Calculated properties

| formula | space group | case | method | remark | total energy with respect to the ferromagnetically initialised state [meV per Fe atom] |
|---|---|---|---|---|---|
| Na₂FeBr₄ | Cmmm | spins 120° spiral | DFT (LDA) | doubtful | 25.09 |